According to DFT-LDA, wz-AlN:Zn,Ge with 25% Zn and 25% Ge as percentages of all cation sites (0 GPa, Al24Zn12Ge12N48 quasirandom supercell, single configuration, one polar domain) (remark: the same calculation in r2SCAN+rVV10 missed its lab check) has a piezoelectric coefficient d33 of 3.8 pm/V, a piezoelectric coefficient d31 of -1.9 pm/V, a piezoelectric coefficient d15 of -3.8 pm/V and a d33,f piezo coefficient of a clamped thin film (c-axis direction) of 2.74 pm/V. At the r2SCAN on HSE06 geometries level, nitrogen in an interstitial position in baddeleyite (ZrO2) (charge +2, spin 1/2, about C1 symmetry, nucleus: N with 2 O at 1.35 to 1.36 Å and 3 Zr at 2.41 to 2.93 Å, part of the defect and with the most spin) shows a quadrupolar coupling constant CQ for nitrogen-14 of 5.13 MHz and a net spin within the atom's Voronoi cell of 0.653 electrons. At the ωB97M-V/SMD//B3LYP-D4 level, the Si-O bond-breaking step in wet etching of SiO2 (modeled by the Si(OH)F2-OSiH3 cluster) by liquid water (3 additional explicit water molecules, pure water, associative mechanism) (remark: this method missed its lab check) shows an Eel(INT3, adduct) − Eel(separated reactants) of -17.6 kJ mol⁻¹, a TS4 electronic energy relative to infinitely separated reactants (Si-O bond scission) of -13.4 kJ mol⁻¹ and an electronic energy of the product complex relative to the isolated reactants of -30.3 kJ mol⁻¹. At the DD-PBE0 on HSE06 geometries level, Al on Si's site next to interstitial Co in diamond cubic Si (space group Fd-3m) (charge 0, spin 1, about C3v symmetry, nucleus: Si with 4 Si at 2.36 to 2.39 Å and 1 Co at 2.77 Å, 2.77 Å from the atom with the most spin, mean of 3 alike) shows a net spin within the atom's Voronoi cell of 0.000 electrons. At the ωB97M-V//ωB97X-D3(BJ) level, the gas-phase dissociation SnMeCl3 → SnCl3 + CH3 (remark: not checked against measurements) shows a bond dissociation energy (BDE) at 0 K of 2.92 eV. According to LAK on r2SCAN geometries, an O atom (bonded to 2 In and 1 Ga; 3.18 Å from the defect) at interstitial H (charge -1; as H on metal; nearest metals Ga at 1.6 Å, Ga at 2.9 Å, Ga at 3.1 Å, In at 3.2 Å and In at 3.2 Å) in amorphous 1:4:1 indium-gallium-zinc oxide (remark: such values missed their lab check; a learned potential made the glass; usually not the lowest form at this charge; includes a lasting rearrangement of the glass) has a C_Q(¹⁷O) of 4.03 MHz. According to HISS, osmium on the hafnium site in monoclinic HfO2 (total magnetization (μB): 2 for q = 0, 1 for q = -1) (remark: such values missed their lab check) has a full width at half maximum of the emission band at 0 K for electron capture at charge 0 of 0.55 eV. According to r2SCAN+rVV10, the reaction Si-H + H2O → Si-OH + H2 of one molecule with one Si-H bond in hydrogenated amorphous silicon nitride (a-SiN:H, 20 at.% H, Si44N62H26 supercell) (at the bond giving the lowest saddle point located) (remark: barely checked against measurements; the glass is a bond-switching model; probably about 0.2 eV too low, to judge by coupled cluster on molecules) has a reaction barrier measured from the molecule's most stable state beside the bond of 0.49 eV.